Computed values

crystal  space group  case  method  remark  result
Ti4W4Co4NiPt3  No. 71  -  MACE-MPA-0 (machine-learned potential)  -  E_form -0.3 eV/atom
HfSnS2Te2  No. 164  Va_Te⁰ defect, 24-atom cell, μ_i = μ_i(pure element)  DFT-r2SCAN  doubtful: it includes the strain energy of another functional's geometry  formation enthalpy 3.1 eV
AgCu2VSe4  No. 111  Va_Ag⁰ defect, 32-atom cell, μ_i = μ_i(pure element)  MS1  doubtful: it includes the strain energy of another functional's geometry  formation enthalpy 0.7 eV
Be12Nb  No. 139  Va_Be⁰ defect (12-fold site), 52-atom simulation cell  BLYP  -  density of states within about 0.4 eV of the Fermi energy 0.203 states/eV per atom